DFT results

formula & space group & theory & result \\
\hline
Ba3Rh2Ga9 & Immm & r2SCAN & interband imaginary permittivity ε″ at 0.5 eV 43; interband imaginary permittivity ε″ at 0.75 eV 38; interband imaginary permittivity ε″ at 1 eV 33; interband imaginary permittivity ε″ at 1.25 eV 30; interband imaginary permittivity ε″ at 1.5 eV 24; interband imaginary permittivity ε″ at 2 eV 18 \\
La12Co6Zn & Im-3 & r2SCAN & ΔHf -0.02 eV atom⁻¹ \\
Li2LaTa2O7 & I4/mmm & r2SCAN & N_5d(EF) of La in states/(eV·La atom) 0.072; N_4f(EF) of La in states/(eV·La atom) 0.21; N_5d(EF) of Ta in states/(eV·Ta atom) 0.41; N_2p(EF) of O in states/(eV·O atom) 0.023 \\
Cs2KHfOF5 & I4mm & HSE06 & calculated smallest valence-to-conduction band separation at the same k-point 6.38 eV; calculated fundamental gap including spin–orbit effects 6.35 eV; calculated Eg^dir (with SOC) 6.35 eV \\
C6H34B20N2O2 & P-1 & r²SCAN+rVV10 & mean Bader charge on carbon atoms 0.29 e; mean Bader charge on hydrogen atoms -0.18 e; mean Bader charge on boron atoms 0.48 e; mean Bader charge on oxygen atoms -1.23 e; mean Bader charge on nitrogen atoms -1.42 e \\
C7H3Cl2NO4 & P-1 & r²SCAN+rVV10 & compression modulus 15 GPa \\
NaCu2AsS4 & I-42m & r2SCAN & volume per atom 20.0 Å³/atom \\
Fe3Pt5 & C2/c & r2SCAN & N_3d(EF) of Fe in states/(eV·Fe atom) 0.58; N_5d(EF) of Pt in states/(eV·Pt atom) 0.30 \\
Sc8MnAl2 & Immm & r2SCAN & Al quadrupolar coupling magnitude 3.04 MHz; highest Al NQR frequency 0.820 MHz \\
LaCu3 & Pnma & r2SCAN & intraband plasma frequency 2.36 eV; RMS Fermi velocity 2.76 ×10⁵ m/s; λ × ρ0 27.3 ×10⁻¹⁶ Ω m²; smallest principal plasma frequency 2.24 eV; largest principal plasma frequency 2.55 eV; ρ0λ along the best axis 23.9 ×10⁻¹⁶ Ω m² \\
In2TaNb2S6 & R32 & r²SCAN+rVV10 & average Bader volume of In 28.6 Å³; average Bader volume of Ta 13.0 Å³; average Bader volume of Nb 13.1 Å³; average Bader volume of S 23.0 Å³ \\
SrPtAuIn & R3m & r2SCAN & electric field gradient Vzz at Sr -5.64 ×10²¹ V/m²; Sr quadrupolar asymmetry parameter ηQ 0.00; Sr quadrupolar coupling magnitude 41.6 MHz; highest Sr NQR frequency 6.93 MHz; electric field gradient Vzz at In 21.5 ×10²¹ V/m²; In quadrupolar asymmetry parameter ηQ 0.00 \\
Na3Li3MnCl8 & R-3m & r²SCAN+U & magnetic moment per atom 0.00 μB per atom \\
SrSc2Te4 & Cmcm & r²SCAN+rVV10 & energy separation ΔE to the next valence band 0.04 eV \\
ordered Sr0.75Ca0.25Ir2 & R3m & r2SCAN & magnetic moment per atom 0.15 μB per atom \\
CrSnO4 & P21/c & HSE06 & calculated smallest valence-to-conduction band separation at the same k-point 1.71 eV; calculated fundamental gap including spin–orbit effects 1.71 eV \\